{"compound": "MgZnPt6O8", "space_group": "Pm-3", "method": "PBE", "remark": "doubtful", "density of states within about 0.4 eV of the Fermi energy [states/eV per atom]": 0.313}
{"compound": "Ge2 O8 Sn1 W1", "space_group": "P2/m", "method": "PBEsol", "density of states within about 0.4 eV of the Fermi energy [states/eV per atom]": 0.214}
{"compound": "Mn1 Zn3", "space_group": "P4/mmm", "system": "+1.6% equibiaxial strain in (001), other strain components zero", "method": "LDA", "density of states within about 0.4 eV of the Fermi energy [states/eV per atom]": 0.395, "maximum site-projected spin moment [μB]": 3.035, "energy relative to the unstrained structure [meV atom⁻¹]": 5.187, "average in-plane stress (tensile positive) [GPa]": 3.910, "experimental value": "unstrained Mn1 Zn3 (α): ordered moment = 2.5 μB (for Mn, neutron diffraction)"}
{"compound": "F1 O7 Sb3", "space_group": "Cmmm", "system": "+2% equibiaxial strain in (010), other strain components zero", "method": "PBEsol", "density of states within about 0.4 eV of the Fermi energy [states/eV per atom]": 0.143}
{"compound": "Fe2 Mn1 Ni9", "space_group": "Cmmm", "system": "ε_biax = -1.5% in the (100) plane", "method": "PBEsol", "density of states within about 0.4 eV of the Fermi energy [states/eV per atom]": 0.832, "degree of spin polarisation around EF [%]": -32.13, "maximum site-projected spin moment [μB]": 3.191, "energy relative to the unstrained structure [meV atom⁻¹]": 6.499, "average in-plane stress (tensile positive) [GPa]": -6.649}
{"compound": "Nb3 O8 Ti1", "space_group": "P2/m", "method": "PBEsol", "density of states within about 0.4 eV of the Fermi energy [states/eV per atom]": 0.470}
{"compound": "Lu2 Sc1 Zn9", "space_group": "P-3m1", "method": "RPBE", "density of states within about 0.4 eV of the Fermi energy [states/eV per atom]": 0.664}
{"compound": "S4 Se4 Sn1 W3", "space_group": "Pmm2", "method": "PBE+D3(BJ)", "density of states within about 0.4 eV of the Fermi energy [states/eV per atom]": 0.229}
{"compound": "S8 Ta1 W3", "space_group": "Pmm2", "method": "r2SCAN+D3(BJ)", "density of states within about 0.4 eV of the Fermi energy [states/eV per atom]": 0.229}
{"compound": "SnC4Si", "space_group": "P3m1", "method": "PBEsol", "density of states within about 0.4 eV of the Fermi energy [states/eV per atom]": 0.215}
{"compound": "SnSi7C5Ge3", "space_group": "Pm", "system": "+1.5% biaxial strain in the (010) plane", "method": "GFN1-xTB (tight binding)", "density of states within about 0.4 eV of the Fermi energy [states/eV per atom]": 0.227}
{"compound": "Nb1 S2 Se6 W3", "space_group": "Pm", "method": "LDA", "density of states within about 0.4 eV of the Fermi energy [states/eV per atom]": 0.256}
{"compound": "C5 Mo6", "space_group": "C2/m", "method": "LDA", "density of states within about 0.4 eV of the Fermi energy [states/eV per atom]": 0.601}
{"compound": "TiTaAl2", "space_group": "C2/m", "system": "-1.5% uniaxial strain along [010]", "method": "r2SCAN", "density of states within about 0.4 eV of the Fermi energy [states/eV per atom]": 0.571}
{"compound": "Hf1 N1 Ta1", "space_group": "Pm", "system": "Pm ordered phase, 42% dissimilar pairs", "method": "PBEsol", "density of states within about 0.4 eV of the Fermi energy [states/eV per atom]": 0.372, "ΔE relative to the Pm ordered structure (50% unlike pairs) [meV atom⁻¹]": 2.296}
{"compound": "CoAg4Al7", "space_group": "P2/m", "system": "at 4 GPa", "method": "PBEsol", "density of states within about 0.4 eV of the Fermi energy [states/eV per atom]": 0.399}
{"compound": "Co5 Fe8 Ni3", "space_group": "P2/m", "system": "+1.6% equibiaxial strain in (001), other strain components zero", "method": "PBE", "density of states within about 0.4 eV of the Fermi energy [states/eV per atom]": 0.963, "degree of spin polarisation around EF [%]": -67.98, "maximum site-projected spin moment [μB]": 2.790, "energy relative to the unstrained structure [meV atom⁻¹]": 6.769, "average in-plane stress (tensile positive) [GPa]": 6.064}
{"compound": "monoclinic Cu6Sn5", "system": "+2% equibiaxial strain in (001), other strain components zero", "method": "PBEsol", "density of states within about 0.4 eV of the Fermi energy [states/eV per atom]": 0.347, "energy relative to the unstrained structure [meV atom⁻¹]": 8.549, "average in-plane stress (tensile positive) [GPa]": 3.959}
{"compound": "CoNi7Si3Ge", "space_group": "Pm", "system": "+2.4% uniaxial strain along [001]", "method": "PBEsol", "density of states within about 0.4 eV of the Fermi energy [states/eV per atom]": 0.449, "energy relative to the unstrained structure [meV atom⁻¹]": 4.244, "uniaxial stress (+ tensile, − compressive) [GPa]": 5.123}
{"compound": "Zr4Co7Ge6", "space_group": "Im-3m", "system": "+1.6% biaxial strain in the (001) plane", "method": "LDA", "density of states within about 0.4 eV of the Fermi energy [states/eV per atom]": 0.532}
{"compound": "Fe4 Mg1 Ni1 O8", "space_group": "R3m", "system": "ε_biax = -0.8% in the (0001) plane", "method": "BLYP", "remark": "not the ground state", "density of states within about 0.4 eV of the Fermi energy [states/eV per atom]": 0.885, "degree of spin polarisation around EF [%]": -3.28, "maximum site-projected spin moment [μB]": 3.793}
{"compound": "Si2 Sn1", "space_group": "Cm", "method": "RPBE", "remark": "doubtful", "density of states within about 0.4 eV of the Fermi energy [states/eV per atom]": 0.092}
{"compound": "Hf1 Se8 Zr3", "space_group": "R-3m", "method": "PBE", "remark": "doubtful", "density of states within about 0.4 eV of the Fermi energy [states/eV per atom]": 0.324}
{"compound": "Mo7 N8 Ru1", "space_group": "P-3m1", "system": "-1.5% equibiaxial strain in (0001), other strain components zero", "method": "r2SCAN", "density of states within about 0.4 eV of the Fermi energy [states/eV per atom]": 0.438}